Computed values

Crystal  Case  Theory  Remark  Initial-state O 1s binding energy relative to the average for oxygen in the defect-free film [eV]  Initial-state contribution to the O 1s binding energy shift, referenced to the same atom with no defect present [eV]
amorphous InGaZnO4 (cooled at 270 K/ps)  O atom (bonded to 2 Ga and 2 Zn; 3.20 Å from the defect) at an O vacancy holding two H (charge 0; as two H on metals; the missing O was bonded to 1 In, 1 Ga and 2 Zn; nearest metals Ga at 1.8 Å, Zn at 2.0 Å, In at 2.2 Å, Zn at 2.3 Å and In at 3.6 Å)  DFT (r2SCAN)  not checked against measurements; a learned potential made the glass; with the core hole its sign may differ  0.23  -0.01